{"compound": "anhydrite (CaSO4)", "space_group": "Cmcm", "system": "+1% biaxial strain in the (100) plane, other dimensions held", "method": "optB88-vdW", "average electron effective mass [mₑ]": 0.52}
{"compound": "AgCuN", "space_group": "P-6m2", "method": "DFT-PBEsol", "lattice parameter along the a axis [angstrom]": 3.260, "unit-cell edge length c [angstrom]": 4.287, "mass per unit volume [g/cm^3]": 7.804, "average nearest-neighbour interatomic distance [angstrom]": 1.969}
{"compound": "In3O4Br", "space_group": "P4/mmm", "system": "at 16 GPa", "method": "DFT-PBE", "remark": "doubtful", "N(E) within ~0.2 eV of EF [states/eV per atom]": 0.282}
{"compound": "Sn2HfTiO6", "space_group": "Amm2", "system": "-1.2% uniaxial strain along [001]", "method": "DFT-PBEsol", "calculated smallest direct gap [eV]": 1.910}